DFT (PBEsol) gives wurtzite boron phosphide(10-10) (11.0 Å thick film) an ionization potential of 5.00 eV.